Simulation summary

crystal; space group; case; method; result
K2Sn3O7 (potassium tin oxide); Pnma, no. 62; (001) surface plane; r2SCAN; surface energy 0.72 J/m2
MgCdS2 (magnesium cadmium sulfide); R32, no. 155; -; HSE06; calculated band gap 3.09 eV
TaB; Cmcm; (010) surface; r2SCAN; surface energy 3.39 J/m2
Ba3Sc2O6; I4/mmm; (001) surface; r2SCAN; surface energy 0.56 J/m2
NaGe10MoTe8Se4; P3m1, no. 156; -; HSEsol; "largest atomic moment 2.15 μB; magnetisation 0.06 T"
Gd3AuO6; P-1; -; r2SCAN; bulk modulus 146 GPa
WSiO5; P4/n, no. 85; -; r2SCAN+U+rVV10; volume 11.6 Å³/atom
Bi3Mn2SbSeS7; Cm, no. 8; -; HSE06; calculated least direct gap 1.92 eV
Sc5Si4 (scandium silicide); Pnma, no. 62; -; r2SCAN; formation energy -0.82 eV/atom
Zr3N4 (zirconium nitride); I4_132, no. 214; -; r2SCAN; formation energy -1.72 eV/atom
intermetallic Lu2CuAl3; R-3m, no. 166; (02-21) surface plane; r2SCAN; surface energy 1.47 J/m2
Li3TlF6; P21/c; -; r2SCAN+rVV10; electron effective mass 0.92 m_e